Compound & Space group & Case & Method & Remark & Result \\
\hline
SrYAgIn & I-4m2 & - & r2SCAN-L & - & density of states within about 0.4 eV of the Fermi level 0.606 states/eV per atom \\
lanthanum aluminum silicide La₃Al₄Si₆ & #164 & neutral vacancy on the Al sublattice (V_Al) (site 1 of 2), 52-atom cell, from the pure elements & r²SCAN & doubtful & formation energy 1.26 eV \\
MnSiGe & #42 & - & MS0 & doubtful: it includes the strain energy of another functional's geometry & energy of mixing from MnSi2 and MnGe2 in the I4/mmm structure 34.06 meV/atom \\
AgSi₂P₃ & #8 & - & HSE & doubtful & theoretical band gap 0.46 eV \\
BaZn2Sb2 & P-3m1 & - & MACE-MPA-0 (machine-learned potential) & - & formation energy -0.50 eV/atom \\
ZrTiO4 & - & (110) film, about 7 Å thick ({100} on the underlying tetragonal axes), with S for the outermost O & HSE & - & ionization energy 7.52 eV \\
ordered InTe₀.₅Se₀.₅ & #166 & - & mBEEF & - & density of states within about 0.4 eV of the Fermi level 0.469 states/eV per atom \\
SnSbTe₃ & #2 & neutral antisite Te on the Sn sublattice (Te_Sn), 30-atom cell & rVV10 & - & density of states within about 0.4 eV of the Fermi level 0.437 states/eV per atom \\
rhenium molybdenum oxide Re₃MoO₁₂ & #47 & Nb at the Re position (Nb_Re) (site 1 of 2), 1 in 6 & GGA-PBEsol & - & density of states within about 0.4 eV of the Fermi level 0.169 states/eV per atom \\
delafossite CuLaO₂ & #166 & Cd at the Cu position (Cd_Cu), 25% Cd & r2SCAN+D4 & - & net spin moment of the cell 1 μB; largest spin moment on one atom 0.143 μB \\
Hf-Ti-Cu compound HfTiCu₃ & #129 & (100) slab, 7.9 Å film & MACE-MPA-0 (machine-learned potential) & - & surface energy 1.86 J/m2 \\
B₅P₂AsBi₂ & #1 & - & HSE03 & - & volume 14.9 Å³/atom \\